Simulation summary

## gamma′-AlNi3 (space group Pm-3m), ε_biax = +2.4% in the (110) plane
HISS results
magnetic moment per atom: 0.31 μ_B/atom
lab value: unstrained AlNi3 (L12, Pm-3m): saturation moment per atom 0.0575 μB

## Au7Fe (space group Fm-3m)
LDA results
remark: not the ground state
magnetic moment per atom: 0.37 μ_B/atom

## Co3Ni2Pd (space group P-6m2), ε_biax = -0.5% in the (11-20) plane
optB88-vdW results
magnetic moment per atom: 1.12 μ_B/atom

## CaF6VZn (space group P312), ε_biax = +2.4% in the (0001) plane
LDA+U results
magnetic moment per atom: 0.33 μ_B/atom

## Co2CrTe4 (space group P-42m)
BEEF-vdW results
remark: not the ground state; doubtful
magnetic moment per atom: 0.30 μ_B/atom

## O6RuSr2Tl (space group Fm-3m)
LDA (VWN) results
remark: not the ground state
magnetic moment per atom: 0.29 μ_B/atom

## NaVI3 (space group P63/mmc)
B3LYP results
remark: not the ground state
magnetic moment per atom: 0.60 μ_B/atom

## F6IrNa (space group R-3), uniaxially strained by +1.5% along [1-100]
HSE06 results
magnetic moment per atom: 0.25 μ_B/atom

## ErSc3In2N6 (space group P3m1)
SOGGA results
remark: doubtful: the cell isn't fully relaxed
magnetic moment per atom: 0.25 μ_B/atom

## F6KRu (space group R-3)
AM05 results
remark: doubtful: it relaxed to a cell whose proportions differ from the given one's by over 8%
magnetic moment per atom: 0.38 μ_B/atom

## FePt4Ru (space group Cmmm)
HSEsol results
magnetic moment per atom: 0.85 μ_B/atom

## MnO3Pb (space group R-3)
HSE06 results
remark: doubtful: it relaxed to a cell whose proportions differ from the given one's by over 8%
magnetic moment per atom: 0.00 μ_B/atom